Simulation summary

r²SCAN+rVV10 gives nickel(II) perrhenate (P-3m1) (remark: doubtful) a conduction-band effective mass of 4.51 m_e. TASK gives Y2SnSe4 (C2/m) a reciprocal of the direction-averaged inverse hole effective mass of 0.481 m_e. r2SCAN gives RuRh (I41/amd) a calculated density of 12.44 g/cm3, a ⟨d_NN⟩ of 2.679 Å, a length of lattice vector a of 3.794 Å, a c of 7.566 Å and an average nearest-neighbor distance at the 12-coordinate Rh site of 2.680 Å. LDA gives Hf2PdSb3 (P-4m2) a D(E) averaged from about 0.4 eV below to about 0.4 eV above E_F of 0.520 states/eV per atom. PBEsol gives wurtz-kesterite Ag2ZnSiS4 (uniaxially strained by -3% along [001], zero transverse strain) a wavenumber of the lowest-lying optical phonon at the Brillouin zone centre (negative if imaginary) of 33.94 cm^-1. TM gives Ag5Cu (P4/mmm) an E_form of 0.04 eV atom⁻¹. HSEsol gives PbBeSnTe3 (Imm2) a volume per atom of 27.9 A^3/atom. PET-OMAD-S (machine-learned potential) gives HgSnAsSb (I212121) a volume per atom of 31.1 A^3/atom.